Calculated properties

Crystal	System	Theory	Remark	Bond dissociation energy (BDE) at 0 K [eV]
gas-phase dissociation GaMe(dmae) → GaMe + dmae	dmae: 2-dimethylaminoethoxo	r²SCAN-D4//ωB97X-D3(BJ)	not checked against measurements	2.74
the gas-phase dissociation Pd(allyl)2 → Pd(allyl) + allyl	-	ωB97M-V//ωB97X-D3(BJ)	not checked against measurements	2.87
the gas-phase dissociation PH(NH2) → P(NH2) + H	-	ωB97M-V//ωB97X-D3(BJ)	not checked against measurements; a structure keeps a stray imaginary mode; a ground state's spin is unsure	3.28
reaction CH₃CHF(g) → CH₃CH(g) + F(g)	parent molecule: 1-fluoroethyl radical	ωB97M-V//ωB97X-D3(BJ)	not checked against measurements; a ground state's spin is unsure	5.24
reaction SnClI₂(g) → SnClI(g) + I(g)	-	B2GP-PLYP-D3(BJ)//ωB97X-D3(BJ)	not checked against measurements	0.92
reaction ZrCl(NH₂)₃(g) → Zr(NH₂)₃(g) + Cl(g)	-	CCSD(T)//ωB97X-D3(BJ)	not checked against measurements	5.21
homolytic In–allyl bond cleavage in gas-phase In(allyl)	-	CCSD(T)//ωB97X-D3(BJ)	not checked against measurements; a structure keeps a stray imaginary mode	1.91
gas-phase dissociation GeCl3(NMe2) → GeCl2(NMe2) + Cl	-	B2GP-PLYP-D3(BJ)//ωB97X-D3(BJ)	not checked against measurements	3.75
the gas-phase dissociation SnHMe → SnMe + H	-	CCSD(T)//ωB97X-D3(BJ)	not checked against measurements	2.60
reaction OsO(g) → Os(g) + O(g)	-	B2GP-PLYP-D3(BJ)//ωB97X-D3(BJ)	not checked against measurements; a ground state's spin is unsure; lacks the spin-orbit correction	5.13
dissociation of gaseous Ni(CO)(PF₃) into Ni(CO) and PF₃	-	r²SCAN-D4//ωB97X-D3(BJ)	not checked against measurements	1.91
reaction SnCl₂Br₂(g) → SnCl₂Br(g) + Br(g)	-	r²SCAN-D4//ωB97X-D3(BJ)	not checked against measurements	2.94